First-principles data

- hexagonal Li9Sn4 [No. 194], +1.6% equibiaxial strain in (0001): PBE cell volume per atom 19.8 A^3/atom